r²SCAN run on grain boundary diffusion of Sn along the Σ3(111)[1-10] symmetric tilt boundary of fcc Rh (remark: this method missed its lab check) finished: ΔE_seg (reference: most stable solute site in bulk Rh, negative = segregation favored) = -0.04 eV